DFT results

Compound & Symmetry & Case & Method & Remark & Result \\
\hline
amorphous In-Ga-O with In:Ga = 1:1 & - & O atom (bonded to 3 In and 1 Ga; 3.84 Å from the defect) at an O vacancy (charge +2; the missing O was bonded to 3 In and 1 Ga; nearest metals In at 2.2 Å, Ga at 2.3 Å, In at 2.5 Å, In at 2.6 Å and Ga at 3.8 Å) & r²SCAN & not checked against measurements; a learned potential made the glass; without the cell's charged background, about 0.2 eV higher per unit of positive charge; with the core hole its sign may differ & initial-state chemical shift of the O 1s binding energy from its mean in the defect-free film 1.04 eV; initial-state ΔBE(O 1s) vs. the same atom without the defect 0.19 eV \\
carbon & Fd$\bar{3}$m & Cd$_{C}$, net charge: +1, unpaired electrons: 3, free-carrier scattering omitted & PBEsol (partly with r2SCAN force constants) + T-matrix and Boltzmann transport & the same calculation in r2SCAN missed its lab check on dopants that give free carriers; leaves out scattering by the defect's spin or reorientation; from a small supercell, whose images affect the defect strongly & κ$_{lat}$(300 K) at a defect concentration of 1×10¹⁷ cm⁻³ 2280 W/(m·K); phononic thermal conductivity at 300 K with 1 × 10¹⁸ defects per cubic centimeter 2130 W/(m·K); phonon thermal conductivity at 300 K and a defect density of 1 × 10¹⁹ cm⁻³ 1480 W/(m·K); lattice thermal conductivity (LTC) with 1 × 10^20 defects/cm^3 at T = 300 K 489 W/(m·K) \\
clean GaP(110) surface & - & reaction Si (adatom) + Ga (top layer) → Si (top layer) + Ga (adatom) (an adatom's exchange into the top layer), surface cell area 1.25 nm² & transition-state theory on RPBE//r2SCAN+rVV10 & not checked against measurements & log10 of the rate constant in s⁻¹ at 400 °C 9.5; log10 of the rate constant in s⁻¹ at 550 °C 10.1; log10 of the rate constant in s⁻¹ at 700 °C 10.6 \\
(OH + H)/Si(100)-(2×1) with one pair on every dimer and all pairs oriented alike along the row & - & band of the Si-H stretch of SiH bonded to three Si (one mode per cell) at the reacting site before the step O-H* + HfCl4 → O-HfCl3* + HCl, 1.2 nm² supercell & GGA-PBEsol & not checked against measurements; rough, from few k-points & IR band intensity per simulation cell (sum over both field directions parallel to the surface) 20 km/mol \\